Calculated properties

According to GGA-PBEsol, Ti2Fe2RhPtAl2 in P-4m2 has a length of lattice vector a of 4.204 Å and a unit-cell edge length c of 5.945 Å.
According to HSE06 hybrid DFT, Mo substituting for Ge in ZnGeO3 in Pnma (1 in 8) has a length of lattice vector a of 5.100 Å, a unit cell dimension b of 7.371 Å, a unit-cell edge length c of 5.016 Å, an average bond length at the dopant site (6 nearest neighbors) of 2.005 Å and a ΔV_atom/V_atom of 1.978 %.
According to GGA-PBEsol, a substitutional molybdenum impurity at the ruthenium site (site 5 of 5) in Ru5Ir2Ni3 in P3m1, #156 (doped with 20% molybdenum) has a length of lattice vector a of 2.685 Å, a unit-cell edge length c of 20.78 Å, an average bond length at the dopant site (12 nearest neighbors) of 2.686 Å and a ΔV_atom/V_atom of 1.546 %.
At the r2SCAN meta-GGA level, W11Mo5 in Pm, #6 shows a length of lattice vector a of 6.326 Å, a unit cell dimension b of 6.327 Å and a unit-cell edge length c of 6.328 Å.
According to r2SCAN meta-GGA, CaTiGe2O7 in C2 has a length of lattice vector a of 6.869 Å, a unit cell dimension b of 8.440 Å and a unit-cell edge length c of 4.776 Å.
According to HSE06 hybrid DFT, KNa2P in Fm-3m, #225 has a length of lattice vector a of 7.192 Å, a theoretical density of 2.072 g cm⁻³, a nearest-neighbor distance averaged over all atoms of 3.114 Å and a minimum interatomic distance of 3.114 Å.
At the GGA-PBEsol level, Mn substituting for Co in IrRhCoCu in P3m1 (1 in 9) shows a length of lattice vector a of 2.646 Å, a unit-cell edge length c of 8.349 Å, an average bond length at the dopant site (12 nearest neighbors) of 2.593 Å and a ΔV_atom/V_atom of -0.032 %.
At the r2SCAN meta-GGA level, CoRu8 in C2/m, #12 shows a length of lattice vector a of 8.803 Å, a unit cell dimension b of 7.963 Å, a unit-cell edge length c of 3.757 Å, a theoretical density of 12.09 g cm⁻³, a nearest-neighbor distance averaged over all atoms of 2.633 Å and an average nearest-neighbor distance around Co (CN = 12) of 2.641 Å.
According to r2SCAN meta-GGA, Ta2CoAl3 in R-3m, #166 has a length of lattice vector a of 5.064 Å, a unit-cell edge length c of 11.77 Å, a theoretical density of 9.559 g cm⁻³, a nearest-neighbor distance averaged over all atoms of 2.590 Å and an average nearest-neighbor distance around Co (CN = 6) of 2.447 Å.
At the r2SCAN meta-GGA level, a substitutional lithium impurity at the gallium site in MgPd2Ga in P4/mmm, #123 (sublattice concentration 1/8) shows a length of lattice vector a of 4.214 Å, a unit-cell edge length c of 3.352 Å, an average bond length at the dopant site (8 nearest neighbors) of 2.747 Å and a ΔV_atom/V_atom of -0.178 %.
At the r2SCAN+D3(BJ) level, a substitutional antimony impurity at the selenium site (site 2 of 3) in Sn2GeS3Se3 in P3m1, #156 (sublattice concentration 1/12) shows a length of lattice vector a of 3.663 Å, a unit-cell edge length c of 18.50 Å, an average bond length at the dopant site (3 nearest neighbors) of 2.787 Å and a ΔV_atom/V_atom of 1.170 %.
At the r2SCAN meta-GGA level, a substitutional barium impurity at the lanthanum site (6-fold site) in La3Al4Si6 in P-3m1, #164 (sublattice concentration 1/12) shows a length of lattice vector a of 4.196 Å, a unit-cell edge length c of 18.73 Å, an average bond length at the dopant site (6 nearest neighbors) of 3.189 Å and a ΔV_atom/V_atom of 0.922 %.
According to r2SCAN meta-GGA, a substitutional selenium impurity at the arsenic site (site 3 of 5) in Mo4P3As5 in Cm, #8 (sublattice concentration 1/15) has a length of lattice vector a of 8.877 Å, a unit cell dimension b of 3.277 Å, a unit-cell edge length c of 13.37 Å, an average bond length at the dopant site (6 nearest neighbors) of 2.609 Å and a ΔV_atom/V_atom of 0.361 %.
According to r2SCAN meta-GGA, Cd6S2Se3Te in Cm, #8 has a length of lattice vector a of 15.99 Å, a unit cell dimension b of 4.332 Å and a unit-cell edge length c of 10.30 Å.
According to r2SCAN meta-GGA, Pd2Ni3GeSi3 in Amm2 has a length of lattice vector a of 3.590 Å, a unit cell dimension b of 10.78 Å and a unit-cell edge length c of 6.010 Å.
According to r2SCAN meta-GGA, a substitutional germanium impurity at the boron site (site 2 of 2) in InB4Sb5 in Cm, #8 (sublattice concentration 1/12) has a length of lattice vector a of 6.822 Å, a unit cell dimension b of 19.71 Å, a unit-cell edge length c of 3.912 Å, an average bond length at the dopant site (4 nearest neighbors) of 2.626 Å and a ΔV_atom/V_atom of 3.471 %.